Formula	Case	Method	Remark	Result
aqueous cleavage of the Si-O bond of SiF3-OPO(OH)2 (a cluster model of phosphosilicate glass) by HF with H3O⁺	3 additional explicit water molecules, 1 M preassociated etchant, associative pathway	ωB97M-V/SMD//B3LYP-D4	this method missed its lab check	Gibbs energy barrier at 25 °C (largest rise from the reactants or any minimum reached first) 28.4 kJ/mol; log10 of the Eyring rate per bond in s⁻¹ (25 °C, 1 mol/L of preassociated etchant) 7.8
acid hydrolysis of the Si-O bond in the silicon oxynitride cluster model Si(NH$_2$)$_3$-OSiH$_3$ by aqueous H$_3$O⁺	3 additional explicit water molecules, 1 M etchant, associative mechanism	PBE0-D3(BJ)/SMD//B3LYP-D4	this method missed its lab check; probably overstates the barrier, as another protonated group would leave first	Gibbs energy barrier at 25 °C (largest rise from the reactants or any minimum reached first) 102.3 kJ/mol; log10 of the Eyring rate per bond in s⁻¹ (25 °C, 1 mol/L of etchant) -5.1
F⁻-promoted Si–O bond hydrolysis of the SiO$_2$ cluster model SiF$_3$-OSi(OH)$_3$ in water	3 additional explicit water molecules, 1 M etchant, associative mechanism	r²SCAN-D4/SMD//B3LYP-D4	this method missed its lab check	Gibbs energy barrier at 25 °C (largest rise from the reactants or any minimum reached first, even off the path) 67.8 kJ/mol; log10 of the Eyring rate per bond in s⁻¹ (25 °C, 1 mol/L of etchant) 0.9
aqueous oxidation of the Si-H bond of Si(SiH3)(PH2)(OH)-H (a cluster model of silicon with phosphorus) by H2O2	3 additional explicit water molecules, 1 M etchant, stepwise oxidation	DLPNO-CCSD(T)/CBS//B3LYP-D4 plus ωB97M-V/SMD solvation	this method missed its lab check	Gibbs energy barrier at 25 °C (largest rise from the reactants or any minimum reached first) 119.3 kJ/mol; log10 of the Eyring rate per bond in s⁻¹ (25 °C, 1 mol/L of etchant) -8.1